Simulation summary

With HSE06-D3(BJ)//r2SCAN+rVV10 with a ωB97M-V cluster correction, we obtain for the etch step (*O)2SiF2 + HCl(g) → (*O)SiClF2 + *OH (HCl breaking the Si-O back bond) on amorphous SiO2 with 4.1 F per nm² (at the Si that starts bonded to F at 1.56, F at 1.58, O at 1.60 and O at 1.61 Å, whose 1.61 Å bond breaks, 1.45 nm² cell) (remark: not checked against measurements; one patch of a glass that a learned potential made; one site of one small amorphous model; the surface is metastable, as it has a lower form) a pre-reaction adsorption energy (negative = favorable) of -0.30 eV and a product energy relative to the separated reactants of 0.23 eV.
Calculations on the etch step (*Ge)2(*SiH)GeH + HF(g) → (*Ge)2(*SiH)GeF + H2(g) (HF replacing H) on H-terminated Si0.5Ge0.5(100)-(2×1) surface with one H per dimer atom (cell area 1.22 nm²) with ωB97M-V//r2SCAN+rVV10 (remark: not checked against measurements; one random arrangement of the alloy) yield a pre-reaction adsorption energy, negative for a bound state of -0.22 eV, a net reaction energy including product desorption, relative to the separated reactants of -0.27 eV, a ΔE from separated reactants to adsorbed products, prior to desorption of -0.35 eV and a ΔE_des of the gaseous product of 0.08 eV.
With RPBE//r2SCAN+rVV10, we obtain for the etch step H2O2(g) → H2O (near the surface, with no covalent bond to it) + O (on a further Si and its neighbour Si), with the surface's Si-Si parted (the first reaction of H2O2 near the Si-Si dimer bond of (*Si)2(*SiH)SiH; biaxially strained by +2%) on (100) silicon with a 2×1 dimer reconstruction and every dimer atom singly H-terminated (in-plane cell area of 1.23 nm²) (remark: not checked against measurements) a pre-reaction adsorption energy (negative = favorable) of 0.11 eV and a product energy relative to the separated reactants of -3.97 eV.